First-principles data

Calculations on the Σ21 (4-21)[11-2] symmetric tilt grain boundary in diamond-cubic Si with r²SCAN (remark: from thin grains and few k-points, so it can be tenths of an eV off) yield an E<sub>HOMO</sub> − E<sub>VBM</sub>,bulk of -0.08 eV and a lowest unoccupied level relative to the bulk conduction band minimum of 0.19 eV. Calculations on the (110) twin boundary in monoclinic HfO2 with GGA-PBEsol (remark: from thin grains and few k-points, so it can be tenths of an eV off; a lower structure may exist) yield an E<sub>HOMO</sub> − E<sub>VBM</sub>,bulk of 0.04 eV and a lowest unoccupied level relative to the bulk conduction band minimum of 0.29 eV. With GGA-PBEsol, we obtain for the Σ29 (423)[11-2] symmetric tilt grain boundary in diamond-cubic C (remark: from thin grains and few k-points, so it can be tenths of an eV off) an E<sub>HOMO</sub> − E<sub>VBM</sub>,bulk of -0.19 eV and a lowest unoccupied level relative to the bulk conduction band minimum of 0.04 eV. Calculations on the Σ29 (423)[11-2] symmetric tilt grain boundary in rock-salt MgO with GGA-PBEsol (remark: from thin grains and few k-points, so it can be tenths of an eV off) yield an E<sub>HOMO</sub> − E<sub>VBM</sub>,bulk of 0.32 eV and a lowest unoccupied level relative to the bulk conduction band minimum of -1.06 eV.